HfZr2Ru5B2 [P4/mbm, No. 127] / r2SCAN / electrons per atom (filled shells, Hf 5d) 2.9 / band centre from the Fermi level (filled shells, Hf 5d) -2.40 eV / electrons per atom (filled shells, Zr 4d) 2.8 / band centre from the Fermi level (filled shells, Zr 4d) -2.43 eV / electrons per atom (filled shells, Ru 4d) 7.3 / band centre from the Fermi level (filled shells, Ru 4d) -2.47 eV
Fe14NiIr [Cmmm, No. 65] / r2SCAN / electrons per atom (filled shells, Fe 3d) 6.7 / band centre from the Fermi level (filled shells, Fe 3d) -2.50 eV / electrons per atom (filled shells, Ni 3d) 8.7 / band centre from the Fermi level (filled shells, Ni 3d) -2.99 eV / electrons per atom (filled shells, Ir 5d) 8.1 / band centre from the Fermi level (filled shells, Ir 5d) -3.56 eV
TaP [P-6m2, No. 187] / r2SCAN / electrons per atom (filled shells, Ta 5d) 4.1 / band centre from the Fermi level (filled shells, Ta 5d) -2.97 eV / electrons per atom (filled shells, P 3p) 3.6 / band centre from the Fermi level (filled shells, P 3p) -4.11 eV
CsCuTcBr6 [P312, No. 149] / r²SCAN+rVV10 / electrons per atom (filled shells, Cs 5p) 6.0 / band centre from the valence band top (filled shells, Cs 5p) -8.53 eV / electrons per atom (filled shells, Cu 3d) 9.8 / band centre from the valence band top (filled shells, Cu 3d) -0.90 eV / electrons per atom (filled shells, Tc 4d) 5.4 / band centre from the valence band top (filled shells, Tc 4d) -3.74 eV
K2Na3I5 [C2/m] / r²SCAN+rVV10 / electrons per atom (filled shells, K 3p) 6.0 / band centre from the valence band top (filled shells, K 3p) -12.65 eV / electrons per atom (filled shells, I 5p) 5.7 / band centre from the valence band top (filled shells, I 5p) -0.95 eV
Na3PaGe2S6 [C2/m] / r2SCAN / electrons per atom (filled shells, S 3p) 4.7 / band centre from the valence band top (filled shells, S 3p) -2.41 eV
Pd15CuIn4 [P4/mmm, No. 123] / r2SCAN / electrons per atom (filled shells, Pd 4d) 9.4 / band centre from the Fermi level (filled shells, Pd 4d) -2.53 eV / electrons per atom (filled shells, Cu 3d) 9.7 / band centre from the Fermi level (filled shells, Cu 3d) -2.27 eV / electrons per atom (filled shells, In 5s) 1.1 / band centre from the Fermi level (filled shells, In 5s) -6.10 eV
Rb2LiVF6 [Fm-3m, No. 225] / r²SCAN+U / electrons per atom (filled shells, Rb 4p) 6.0 / band centre from the valence band top (filled shells, Rb 4p) -9.48 eV / electrons per atom (filled shells, V 3d) 2.9 / band centre from the valence band top (filled shells, V 3d) -2.34 eV / electrons per atom (filled shells, F 2p) 5.7 / band centre from the valence band top (filled shells, F 2p) -4.37 eV